Ti2MoMn3 (P4/mmm) by DFT-r2SCAN → EFG Vzz (Ti) -0.05 ×10²¹ V/m², EFG asymmetry parameter η at the Ti site 0.00, magnitude of the Ti quadrupole coupling constant 0.288 MHz, highest nuclear quadrupole resonance frequency of titanium 0.062 MHz, EFG Vzz (Mo) 0.53 ×10²¹ V/m², EFG asymmetry parameter η at the Mo site 0.00
YWN3 (R3c) by DFT-r2SCAN → formation enthalpy -1.18 eV atom⁻¹